Calculated properties

## Cr2Ru4BeSn (space group P4/mmm)
DFT-LDA results
remark: doubtful: the run may have ended in a false, metastable or unconverged electronic or spin state
MAE (positive for easy axis): -0.014 meV/atom
magnetocrystalline anisotropy energy per unit volume (positive values favor an easy axis): -0.170 MJ/m³
atomic orbital magnetic moment (most magnetic element): 0.002 μ_B

## tetragonal CrPt6V (space group P4/mmm)
DFT-LDA results
remark: doubtful
MAE (positive for easy axis): 0.215 meV/atom
magnetocrystalline anisotropy energy per unit volume (positive values favor an easy axis): 2.435 MJ/m³

## cubic CoOs3V4 (space group Im-3m)
DFT-LDA results
MAE (positive for easy axis): 0.000 meV/atom
magnetocrystalline anisotropy energy per unit volume (positive values favor an easy axis): 0.000 MJ/m³
atomic orbital magnetic moment (most magnetic element): 0.059 μ_B
mixing energy relative to VCo and VOs in the Pm-3m structure: -11.56 meV/atom
ν_VRH: 0.344
longitudinal wave velocity of the polycrystalline aggregate: 5.734 km s⁻¹

## tetragonal CoOsV2 (space group P4/mmm)
DFT (PBEsol) results
remark: doubtful
MAE (positive for easy axis): 0.033 meV/atom
magnetocrystalline anisotropy energy per unit volume (positive values favor an easy axis): 0.422 MJ/m³

## Co (space group P6/mmm), (0001) surface, 4.0 Å film
DFT (PBEsol) results
remark: doubtful
MAE (positive for easy axis): 0.130 meV/atom
MCA energy per film area (positive: easy axis, negative: easy plane): 0.789 mJ/m²

## tetragonal AsMnPt5 (space group P4/mmm)
DFT (PBEsol) results
remark: doubtful
MAE (positive for easy axis): -0.142 meV/atom
magnetocrystalline anisotropy energy per unit volume (positive values favor an easy axis): -1.469 MJ/m³

## trigonal manganese ditelluride (MnTe2) (space group P-3m1), free-standing 2D crystal, 1 layer
rVV10 results
remark: doubtful
MAE (positive for easy axis): 0.205 meV/atom

## HfScMn4Al8 (space group P4/mmm)
rVV10 results
MAE (positive for easy axis): 0.008 meV/atom
magnetocrystalline anisotropy energy per unit volume (positive values favor an easy axis): 0.081 MJ/m³
atomic orbital magnetic moment (most magnetic element): 0.047 μ_B
mixing energy relative to ScMn2Al4 and HfMn2Al4 in the I4/mmm structure: 3.107 meV/atom
ν_VRH: 0.232
longitudinal wave velocity of the polycrystalline aggregate: 6.479 km s⁻¹

## tetragonal B4CrFeNb4 (space group P4/m)
DFT-LDA results
MAE (positive for easy axis): -0.001 meV/atom
magnetocrystalline anisotropy energy per unit volume (positive values favor an easy axis): -0.019 MJ/m³
atomic orbital magnetic moment (most magnetic element): 0.048 μ_B
mixing energy relative to Nb2FeB2 and Nb2CrB2 in the P4/mbm structure: -3.360 meV/atom
ν_VRH: 0.230
longitudinal wave velocity of the polycrystalline aggregate: 8.167 km s⁻¹

## cubic Be3Cr4Ru8Sn (space group Pm-3m)
DFT-LDA results
MAE (positive for easy axis): 0.000 meV/atom
magnetocrystalline anisotropy energy per unit volume (positive values favor an easy axis): 0.000 MJ/m³
atomic orbital magnetic moment (most magnetic element): 0.003 μ_B
mixing energy relative to CrRu2Sn and CrRu2Be in the Fm-3m structure: 56.06 meV/atom
ν_VRH: 0.326
longitudinal wave velocity of the polycrystalline aggregate: 6.547 km s⁻¹

## tetragonal B2FeNb2 (space group P4/mbm)
DFT (PBEsol) results
remark: doubtful
MAE (positive for easy axis): 0.036 meV/atom
magnetocrystalline anisotropy energy per unit volume (positive values favor an easy axis): 0.514 MJ/m³